A (0001) surface slab of Cu (ca. 15 Å thick) was studied in DFT (PBEsol), where its density of states within about 0.2 eV of the Fermi level equals 0.342 states/eV per atom. Within DFT (PBE), a (111) surface slab of CoSi2 (thickness ≈ 12 Å, Ti substituted for the outermost Si) is found to have a density of states within about 0.2 eV of the Fermi level of 0.786 states/eV per atom. Within PBE+D3, LaTe3 (Cmcm, #63) is found to have a density of states within about 0.2 eV of the Fermi level of 0.265 states/eV per atom. rock-salt HfC was studied in DFT (PBE), where its density of states within about 0.2 eV of the Fermi level equals 0.140 states/eV per atom. Within r2SCAN meta-GGA, the (010) surface plane of CoPtSi2 (Pmc2_1, #26) (slab thickness = 11.8 Å) is found to have a density of states within about 0.2 eV of the Fermi level of 0.293 states/eV per atom. Within DFT (PBE), the (101) surface of Fe2B (I4/mcm) (8.0 Å film) is found to have a density of states within about 0.2 eV of the Fermi level of 0.732 states/eV per atom, a spin polarisation near the Fermi level of -26.28 % and a largest spin moment on one atom of 2.695 μB. Within DFT (PBE), the (10-10) surface plane of HfRhGa (P-62m, #189) (slab thickness = 6.3 Å) is found to have a density of states within about 0.2 eV of the Fermi level of 1.080 states/eV per atom. Within DFT (PBE), the (111) surface plane of VIr3 (Pm-3m, #221) (slab thickness = 4.4 Å) is found to have a density of states within about 0.2 eV of the Fermi level of 1.224 states/eV per atom. The (110) surface plane of PtCu3 (Pmmm, #47) (slab thickness = 8.7 Å) was studied in DFT (PBEsol) (remark: doubtful), where its density of states within about 0.2 eV of the Fermi level equals 0.440 states/eV per atom. Within DFT-LDA, the (11-20) surface plane of Re3N (P-6m2, #187) (slab thickness = 8.4 Å) is found to have a density of states within about 0.2 eV of the Fermi level of 0.675 states/eV per atom. Within optB88-vdW, a (001) surface slab of Mg2Ag (thickness ≈ 10 Å, Li substituted for the outermost Mg) (remark: doubtful) is found to have a density of states within about 0.2 eV of the Fermi level of 0.352 states/eV per atom. The (110) surface plane of CuAu-type MgIn (slab thickness = 9.1 Å) was studied in DFT-LDA (remark: doubtful: the k-mesh, or the interpolation on it, may be too coarse), where its density of states within about 0.2 eV of the Fermi level equals 0.525 states/eV per atom.